Computed values

At the PBE level, ordered TaAs0.5P0.5 [Imm2] shows a near-Fermi-level density of states (DOS, window half-width ≈ 0.2 eV) of 0.141 states/eV per atom, an arithmetic mean of the Voigt and Reuss shear moduli of 106.2 GPa and an E_Hill of 268.7 GPa.